First-principles data

[PET-MAD-S 1.6 (machine-learned potential)] CaInF6 (Fm-3m): formation enthalpy = -2.86 eV/atom